{"formula": "As4La5S", "sg": "Immm", "xc": "r2SCAN+rVV10", "colour CIELAB (L*)": 63, "colour CIELAB (a*)": 2, "colour CIELAB (b*)": 2, "colour CIELAB (C*)": 2}
{"formula": "Sc2CuGa9", "sg": "P4/mmm", "xc": "r2SCAN", "colour CIELAB (L*)": 89, "colour CIELAB (a*)": 0.00, "colour CIELAB (b*)": 1, "colour CIELAB (C*)": 1}
{"formula": "Au2Pt", "sg": "P-3m1", "xc": "r2SCAN", "colour CIELAB (L*)": 84, "colour CIELAB (a*)": 1, "colour CIELAB (b*)": 6, "colour CIELAB (C*)": 6}
{"formula": "AuCaPtSr", "sg": "F-43m", "xc": "r2SCAN", "colour CIELAB (L*)": 80, "colour CIELAB (a*)": -3, "colour CIELAB (b*)": 4, "colour CIELAB (C*)": 5}
{"formula": "Ca3Rh4Sn2", "sg": "C2/m", "xc": "r2SCAN", "colour CIELAB (L*)": 78, "colour CIELAB (a*)": 1, "colour CIELAB (b*)": 3, "colour CIELAB (C*)": 3}
{"formula": "In9La2Sr", "sg": "P4/mmm", "xc": "r2SCAN", "colour CIELAB (L*)": 90, "colour CIELAB (a*)": -2, "colour CIELAB (b*)": 4, "colour CIELAB (C*)": 4}
{"formula": "AgIn", "sg": "P2_1/m", "xc": "r2SCAN", "colour CIELAB (L*)": 91, "colour CIELAB (a*)": 1, "colour CIELAB (b*)": -2, "colour CIELAB (C*)": 2}
{"formula": "CaGa4In2", "sg": "Cmcm", "xc": "r2SCAN", "colour CIELAB (L*)": 86, "colour CIELAB (a*)": -1, "colour CIELAB (b*)": 0.00, "colour CIELAB (C*)": 1}